formula & symmetry & case & functional & remark & result \\
\hline
TiN(001)/amorphous HfO$_{2}$/TiN(001) & - & Hf atom (bonded to 5 O at 2.05 to 2.48 Å and 1 N at 2.33 Å; 1.8 Å from the defect's centre; 2.4 Å into the amorphous HfO2 from the electrode's outer plane) at an O vacancy (2.0 Å into the amorphous HfO2 from the electrode's outer plane) in a stack & DFT (r2SCAN) & one small model of the interface; the stack has a lower, rebuilt form & ground-state Bader charge of Hf 2.38 e; number of extra electrons on the core-ionised atom in bands within approximately 1 eV of the Fermi level 0.16 \\
isolated slab with 8 metal-atom layers built from bulk ferroelectric Pca21 HfO$_{2}$ in the (001) orientation & - & polar c axis, F⁻ adsorption on the positive face and F-for-O substitution on the negative face, 1 of each per 26 Å² surface cell & LDA on r2SCAN+rVV10 geometries & not checked against measurements; rough, as the bare film leaves this phase & surface charge-pair formation energy E$_{f}$ with respect to the clean film (per pair, HF in, H$_{2}$O out, favorable if negative) -1.650 eV \\
CH$_{3}$CH$_{2}$CHCH$_{2}$* → CH$_{3}$CHCHCH$_{2}$* + H* on Rh(211) & - & - & harmonic transition-state theory on RPBE//rev-vdW-DF2 & - & log10 of the rate constant of the forward reaction in s⁻¹ at 200 °C 12.2; log10 of the rate constant of the forward reaction in s⁻¹ at 300 °C 12.4; log10 of the rate constant of the forward reaction in s⁻¹ at 400 °C 12.5; log₁₀(k_−1/s⁻¹), reverse step, per site with θ = 1 for each reacting adsorbate, T = 300 °C 7.2; log10 γ at 300 °C, γ = reaction probability per gas-surface collision -0.1 \\
aqueous Ge(OH)3-NH2 & - & before any attack on the bond shown by the dash & ωB97M-V/SMD//B3LYP-D4 & - & WBI(Ge–N_leaving) 0.89; IAO-derived charge of the germanium center 1.74 e; IAO charge on the leaving N -0.99 e; E$_{HOMO}$ -10.441 eV; LUMO energy (may be a diffuse state) 0.581 eV \\
α-quartz silicon(IV) oxide & P3$_{2}$21, no. 154 & Mg on the Si site next to C on the O site (MgSi–CO), charge 0, spin 1, about C1 symmetry, nucleus: Si with 3 O at 1.62 Å and 1 C at 1.84 Å, 1.84 Å from the atom with the most spin & hybrid DFT (HSE06) & the ground state is unsure & N↑ − N↓ in the atom's Voronoi cell 0.089 electrons; s-projected spin magnetization within the atom's PAW sphere 0.004 electrons; p contribution to the site's PAW-sphere spin magnetisation 0.014 electrons; d-orbital spin population in the atom's PAW sphere 0.022 electrons \\
hydrogen-passivated Si$_{0.5}$Ge$_{0.5}$(100)-2×1 surface (one H on each dimer atom) & - & surface Si atom (bonded to H, Si and Ge, and to C of the adsorbate; 0.1 Å above the adsorbate-free surface's top heavy atom) beside reacted CO (inserted into a surface Ge-Si bond), at a coverage of 0.82/nm² & HSE06 ΔSCF on r2SCAN+rVV10 geometries & one random arrangement of the alloy; other products may be lower & Si 2p3/2 XPS binding energy referred to the vacuum level of the surface before adsorption and calibrated to a single measured peak 104.25 eV; binding energy offset of the silicon 2p3/2 photoemission peak from the substrate's own peak 0.25 eV \\
non-crystalline InGaZnO$_{4}$ & - & O atom (bonded to 2 Ga and 2 Zn; 2.63 Å from the defect) at an O vacancy (charge +2; the missing O was bonded to 1 In, 1 Ga and 2 Zn; nearest metals Zn at 1.9 Å, Ga at 2.4 Å, Zn at 2.5 Å, In at 2.6 Å and Ga at 3.4 Å) & DFT (r2SCAN) & such values missed their lab check; a learned potential made the glass; includes a lasting rearrangement of the glass & NQCC C_Q for ¹⁷O 4.06 MHz; quadrupolar asymmetry 0.57 \\
the reaction Si(CH3)2(N(C(CH3)(NCH(CH3)2))(CH(CH3)2))* → iPr-amd* + Si(CH3)2* on Cu(111) & - & iPr-amd: N,N'-diisopropylacetamidinate & RPBE//rev-vdW-DF2 & - & E$_{a}$ from the adsorbed reactant 0.92 eV \\